Simulation summary

gas-phase reaction [Al(SMe)3]2 → 2 Al(SMe)3 by PBE0-D3(BJ) (remark: not checked against measurements) -> ΔH_diss(298 K) 189.6 kJ/mol, reaction entropy at 298 K and 1 bar 215 J/(mol K)
(111) face of silicon whose topmost atoms each carry a single hydrogen atom, surface Si atom (bonded to 3 Si, and to F of the adsorbate; 0.1 Å below the adsorbate-free surface's top heavy atom) beside reacted XeF2 (split into Xe (with no bond to the surface), F (on Si) and HF (with H from the slab, with no bond to the surface)), surface concentration Γ = 0.87 nm⁻² by HSE06 ΔSCF on r2SCAN+rVV10 geometries (remark: its lab check passed, but had no case like this; other products may be lower) -> Si 2p3/2 XPS peak position on a binding-energy scale zeroed at the adsorbate-free surface's vacuum level and calibrated with one measured line 105.29 eV, Si 2p3/2 chemical shift referenced to the substrate's own Si 2p3/2 line 1.23 eV